DFT results

Task: estimate the r2SCAN+rVV10 result for ZnSiAs2 (No. 112).
Answer: density 4.76 g/cm³, energy above competing phases 24 meV/atom and cohesive energy 3.40 eV/atom
Experimentally, ZnSiAs2 (chalcopyrite, I-42d) has a density of 4.7 g/cm³.

Task: estimate the r2SCAN+rVV10 result for HgAl2SiAs4 (No. 82).
Answer: density 5.21 g/cm³, energy above competing phases 53 meV/atom and cohesive energy 3.45 eV/atom

Q: What does r2SCAN+rVV10 give for monoclinic Ga2S3 (No. 9)?
A: The density is 3.65 g/cm³, the energy above competing phases is -36 meV/atom and the cohesive energy is 3.87 eV/atom.
Experimentally, Ga2S3 (Cc) has a density of 3.65 g/cm³ (298 K) and a cohesive energy of 3.92 eV per atom (heats of formation).

Q: What does r2SCAN+rVV10 give for Cs6Rb2Pd (No. 225)?
A: The density is 2.19 g/cm³, the energy above competing phases is 44 meV/atom, the cohesive energy is 1.16 eV/atom and the states at Fermi level is 0.93 per eV per atom.

Task: estimate the r2SCAN+rVV10 result for SrThAsP (No. 216).
Answer: density 6.23 g/cm³, energy above competing phases 3 meV/atom and cohesive energy 5.33 eV/atom

Task: estimate the r²SCAN result for Sr3Nb3Mo4Se14F3 (No. 174).
Answer: density 5.57 g/cm³, energy above competing phases 67 meV/atom and cohesive energy 4.68 eV/atom

Q: What does r²SCAN give for FeNi2 (No. 71)?
A: The density is 8.76 g/cm³, the energy above competing phases is 37 meV/atom, the cohesive energy is 4.74 eV/atom and the states at Fermi level is 0.63 per eV per atom.
When FeNi2 (awaruite, Pm-3m) is measured, the density is 8.1 g/cm³ (natural mineral, specific gravity, minor Co, S and SiO2).

Task: estimate the r²SCAN result for BaZn4Sc2O8 (No. 10).
Answer: density 5.04 g/cm³, energy above competing phases 61 meV/atom and cohesive energy 5.07 eV/atom